DFT results

| Formula | Symmetry | System | Theory | Remark | Result |
|---|---|---|---|---|---|
| indium gallium oxide (amorphous, 1 In per 2 Ga) | - | O atom (neighbours Ga at 1.89 Å (which has 4 O), Ga at 1.95 Å (3 O), In at 2.16 Å (5 O), In at 2.28 Å (7 O); 3.01 Å from the defect) at an O vacancy holding one H (charge 0; as H on metal; the missing O was bonded to 2 Ga; nearest metals Ga at 1.6 Å, Ga at 1.9 Å, Ga at 2.6 Å, In at 3.2 Å and Ga at 3.5 Å) | DFT (r2SCAN) | not checked against measurements; a learned potential made the glass; it may ionize in a larger cell; this form is never the stable one in HSE06 | Fermi contact coupling A_iso of ¹⁷O -68.3 MHz; smallest-magnitude principal value of the ¹⁷O hyperfine tensor -61.9 MHz; principal ¹⁷O HFCC (middle in magnitude) -62.1 MHz; ¹⁷O hyperfine tensor eigenvalue of greatest magnitude -81.0 MHz |
| bare W(110) | - | butyl(dimethylamino)dimethylsilane adsorbed, 1.13 nm² cell | transition-state theory on r2SCAN+rVV10 | crowded by its periodic images | Arrhenius activation energy Ea,des for desorption of the intact molecule, T = 250 °C 1.71 eV; log10 of the frequency factor for molecular desorption in s⁻¹ at 250 °C 20.3; log10 of the rate coefficient for molecular desorption in s⁻¹ at 150 °C -0.1; log10 of the rate coefficient for molecular desorption in s⁻¹ at 250 °C 3.9; log10 of the rate coefficient for molecular desorption in s⁻¹ at 350 °C 6.5; log10 of the rate coefficient for molecular desorption in s⁻¹ at 450 °C 8.4 |
| H at the Σ5(001) twist GB in fcc Rh | - | interstitial solute, N/A = 2.77 nm⁻² | r2SCAN + Landauer transport | this method missed its lab check on pure metals' clean boundaries; may not be converged | ΔRA relative to the clean boundary 0.019 fΩ m²; area-normalized resistance 0.418 fΩ m²; mean reflection coefficient for electrons 49.8 %; Landauer conductance per unit cross-sectional area 1.194 ×10¹⁵ S/m² |
| wurtzite ZnO with 66.7% Mg on the cation sublattice | - | (0001) film, 0% biaxial strain, one Mg32Zn16O48 SQS, single-domain | DFT (r2SCAN) | not checked against measurements | e33 1.60 C/m²; e31 -0.65 C/m²; e15 -0.43 C/m²; effective piezoelectric stress coefficient e31,f of a clamped film -1.61 C/m² |
| polar orthorhombic (Pca21) ZrO2 with Al on 6.25% of the cation sites and W on 3.12% of the cation sites | - | stress-free, one quasi-random Zr29Al2WO64 cell, single domain, axis 1 the long one and 3 along the polarization as counted from fluorite | DFT (PBEsol) | not checked against measurements; uncertain, as one strain is very soft | piezoelectric coefficient d33 -3.9 pm/V; piezoelectric coefficient d31 -7.3 pm/V; piezoelectric coefficient d32 -3.5 pm/V; piezoelectric coefficient d15 -7.8 pm/V; piezoelectric coefficient d24 12.6 pm/V |
| gaseous CoO2 | - | name: cobalt dioxide | B2GP-PLYP-D3(BJ)//ωB97X-D3(BJ) | a ground state's spin is unsure | ΔE_elec(sextet − quartet) 0.66 eV |
| Ge(100)-(2×1), with one OH and one H on each dimer, and every OH on the same side of the row | - | band of the C-H stretch of CH2 bonded to C and N (the higher in wavenumber of 2 such; one mode per cell) at the reacting site after the step O-H* + Hf(NEtMe)4 → O-Hf(NEtMe)3* + HNEtMe, 1.3 nm² cell | r2SCAN+rVV10 | the product may have lower forms | mean length of the bonds involved in the stretch 1.098 angstrom; Cartesian IFC between the bonded atoms in the bond direction 28.5 eV/Å² |
| Y,F-codoped monoclinic ZrO2 (P21/c) with Y on 6.25% of cation sites and F on 3.12% of anion sites | - | cell and ions relaxed to zero stress, single Zr30Y2O62F2 SQS cell | DFT (LDA) | not checked against measurements | average high-frequency dielectric constant ε∞ 5.16 |
| adsorbed HF on clean NiAl(110) | - | molecular adsorption, coverage 1.08 nm⁻² | rev-vdW-DF2 | the same calculation in r2SCAN+rVV10 missed its lab check | adsorption energy, negative when adsorption is favourable -0.23 eV |
| AlSb | F-43m | interstitial Cl | hybrid DFT (HSE06) | - | distance between Cl and its nearest neighbor Al in the +1 charge state 2.19 angstrom |
| (101)-oriented SiO2 in the alpha-cristobalite phase with 4.9 surface F atoms per nm² | - | etch step (*O)3SiF + HCl(g) → (*O)2SiClF + *OH (HCl breaking the Si-O back bond), in-plane cell area of 1.63 nm² | HSE06-D3(BJ)//r2SCAN+rVV10 | not checked against measurements | initial-state adsorption energy Ead (negative for binding) -0.20 eV; relative energy of the product (separated reactants = 0) 0.78 eV; relative energy of the product at the best site found (separated reactants as zero) 0.19 eV |
| the gas-phase dissociative electron attachment e⁻ + FeS → Fe⁻ + S | - | - | B2GP-PLYP-D3(BJ)//ωB97X-D3(BJ) | not checked against measurements | thermochemical onset at 0 K 2.78 eV |
| O-site N dopant in a-InGaZnO4 | - | EF = EC, μ = ½E(N2) and ½E(O2), site with original d(O–Ga) = 1.86 Å, d(O–Zn) = 1.97 Å, d(O–In) = 2.21 Å | DFT (r2SCAN) | a learned potential made the glass; not checked against measurements, and a related check on crystals missed; one site in one model | defect formation energy, q = +1 5.09 eV; defect formation energy, q = -1 4.01 eV |
| W in place of one Rh atom 0.8 Å below the Si-terminated MnP-type RhSi(011) surface | - | axes b < a < c | rev-vdW-DF2 | this method missed its lab check on pure metals | substitution energy E_sub (W on the Rh site, elemental solid reference states) 2.86 eV; E_seg (vs. equivalent site 3.3 Å deep, negative when this site is preferred) 0.44 eV |
| clean Mo(110) | - | reaction MoCl5 → MoCl4* + Cl* at a full inhibitor layer of 1,2,4-triazole (bound by triazole → C2H3N3*; 2.6 per nm²), supercell area of 1.54 nm² | r2SCAN+rVV10 | not checked against measurements | ΔE_rxn (separated reactants → adsorbed products) -3.92 eV |
| gas-phase reaction SiCl3(CH2CH2CH3) + Si(NH2)(OSiH3)3 → SiCl2(NH2)(CH2CH2CH3) + SiCl(OSiH3)3 | - | second reactant: a molecular model of an amino group on oxide; surface modeled: silicon oxynitride | PW6B95-D3(BJ)//ωB97X-D3(BJ) | not checked against measurements | 298 K reaction enthalpy -2.1 kJ/mol |
| N_Ta defect 3.3 Å beneath the Si-terminated (10-12) surface of TaSi2 | - | N displaced from the lattice site after relaxation | r2SCAN+rVV10 on rescaled rev-vdW-DF2 geometries | the same calculation in rev-vdW-DF2 missed its lab check on pure metals | substitution energy of N for Ta (N referenced to gas-phase NH3 minus 3/2 H2, Ta to solid Ta) 4.52 eV; E_seg (vs. equivalent site 4.2 Å deep, negative when this site is preferred) -0.76 eV |
| scission of surface-bound SiH(CH3)3 into surface-bound SiH(CH3)2 and CH3 on Ru(0001) | - | - | r2SCAN+rVV10//rev-vdW-DF2 | not checked against measurements | energy change of the surface reaction, each species adsorbed on its own -2.16 eV |
| wurtzite AlN | - | point defect C_N, charge +2, spin 1/2, about Cs symmetry, nucleus: Al with 3 N at 1.85 to 1.88 Å and 1 C at 1.95 Å, 1.95 Å from the atom with the most spin | r2SCAN on HSE06 geometries | this charge is never the stable one; the ground state is unsure | e²qQ/h of ²⁷Al 4.80 MHz; integrated spin magnetization in the atom's Voronoi volume 0.003 electrons |
| amorphous Al2O3 with 7.2 OH per nm² | - | reaction AcOH → OAc* + H* (by O-H scission; AcOH = acetic acid), 1.11 nm² cell | r2SCAN+rVV10 | one patch of a glass that a learned potential made; the slab has a lower form | Bader charge on the reacting Al atom in the transition state 2.60 e; Bader charge on the reacting H atom in the transition state 0.63 e |
| Hf3P2 | Pnma | - | r2SCAN+rVV10//rev-vdW-DF2 | not checked against measurements | heat of formation (from solid Hf and black phosphorus) -1.3 eV per atom |
| anatase TiO2 | I41/amd | point defect Fe_Ti, charge 0, spin 2, about D2d symmetry, nucleus: O with 1 Fe at 1.83 Å and 2 Ti at 2.01 Å, 1.83 Å from the atom with the most spin, mean of 2 alike | hybrid DFT (HSE06) | - | smallest-magnitude principal value of the ¹⁷O hyperfine tensor -5.35 MHz; ¹⁷O HFC principal value Aii (second largest in magnitude) 5.98 MHz; ¹⁷O A-tensor eigenvalue of largest magnitude -15.0 MHz; core-polarisation term of the isotropic ¹⁷O HFCC -0.05 MHz |
| the gas-phase dissociation Ta(allyl)Cl4⁺ (rearranged) → TaCl4 + allyl⁺ | - | - | ωB97M-V//ωB97X-D3(BJ) | not checked against measurements | D(0 K) 1.44 eV |
| fully strained (unrelaxed in-plane) epitaxial Au layer on Zr(0001) | - | - | RPBE | the same calculation in r2SCAN+rVV10 missed its lab check on wetting; the slab's magnetism may be an artefact | wetting energy per atom for monolayer 1 (relative to unstrained bulk metal, negative if wetting is favorable) -1.04 eV; incremental formation energy per atom of layer 2 vs. unstrained bulk metal 0.12 eV; incremental formation energy per atom of layer 3 vs. unstrained bulk metal 0.20 eV; areal energy cost of depositing the first monolayer from the bulk metal (negative if favorable) -1.80 J m-2; energy released per atom on forming the first monolayer from free gas-phase atoms (positive if exothermic) 3.49 eV; energy change per atom on swapping the first monolayer with the substrate's outermost layer 0.58 eV |
| monoclinic HfO2 | P21/c | C on O's site next to a vacancy of O, charge +1, spin 1/2, on the O site with 4 Hf at a mean 2.20 Å and the O site with 3 Hf at a mean 2.08 Å, about C1 symmetry, nucleus: Hf with 6 O at 2.05 to 2.23 Å and 1 C at 2.34 Å, 2.34 Å from the atom with the most spin | hybrid DFT (HSE06) | this charge is never the stable one | integrated spin magnetization in the atom's Voronoi volume 0.049 electrons; net s-electron spin within the atom's projector augmented-wave sphere 0.002 electrons; integrated p spin density inside the atomic PAW sphere 0.007 electrons; Nd↑ − Nd↓ in the atom's PAW sphere 0.029 electrons |
| Be,O-codoped wurtzite GaN with 2.08% of the cation sites occupied by Be and 2.08% of the anion sites by O | - | cell and ions relaxed to zero stress, single Ga47BeN47O SQS cell | r2SCAN+rVV10 | not checked against measurements | k_t² 1.8 % |
| N_O defect in a-In-Ga-Zn-O with a cation ratio of In:Ga:Zn = 10:1:1 | - | n-type limit (EF at the CBM), chemical potentials set by ½N2 and ½O2, original first shell of the O site: Ga at 1.87 Å, In at 2.19 and 2.31 Å | DD-PBE0 | a learned potential made the glass; not checked against measurements, and a related check on crystals missed; a single hole may be bound too weakly; one site in one model | defect formation energy, q = 0 4.46 eV |
| polar orthorhombic Hf0.5Zr0.5O2 with Sn substituting for 6.25% of the cations | - | stress-free, one Hf15Zr15Sn2O64 SQS, homogeneous ferroelectric reversal, oxygen shifting across the cation planes via the Pbcm phase | r2SCAN+rVV10 | this method missed its lab check; real films switch at far lower fields | forward-switching intrinsic Ec, from the steepest gradient of the energy–polarization path 15.1 MV/cm; Ec (intrinsic, max. path slope, backward) 15.1 MV/cm |
| aqueous conversion of [Sc(H3SiO4)(H2O)5]²⁺ (octahedral, singlet, ligand bound by 1 O, protonated at O ×3) to [Sc(H3SiO4)(H2O)6]²⁺ (capped trigonal prismatic, singlet, ligand bound by 1 O, protonated at O ×3) | - | balanced by liquid water; ligand, in any protonation state: silicate | r2SCAN-D4/SMD//B3LYP-D4 with no outer waters | not checked against measurements | standard Gibbs energy change (ΔG°, 25 °C) 7.2 kJ/mol |
| amorphous Si3N4 with 4.3 NH2 and 4.3 NH per nm² | - | tricarbonyl(trimethylenemethane)ruthenium adsorbed on a full inhibitor layer of butanoic acid (bound by nPrCOOH + NH2* → C4H7O2* + NH3; 4.3 per nm²), less one molecule per cell,, 1.16 nm² cell, gas at 10 Pa | transition-state theory on r2SCAN+rVV10 | not checked against measurements; one patch of a glass that a learned potential made; the slab has a lower form; with estimated vibrations | common logarithm of the fraction of sites occupied by the intact molecule at equilibrium at 250 °C, disregarding reactions -8.7 |
| Se adatom defect on a suspended 1T-ZrSe2 monolayer | - | - | rev-vdW-DF2 | - | thermodynamically stable charge state with the Fermi level at mid-gap 0.00 e |
| dissociation step [MgF(H2O)5]⁺ = [MgF(OH)(H2O)4] + H⁺ (aqueous) | - | - | ωB97M-V/C-PCM//B3LYP-D4 with no outer waters and a literature proton hydration energy | the same calculation in ωB97M-V/SMD missed its lab check | negative base-10 logarithm of the acid dissociation constant at 25 °C 13.7 |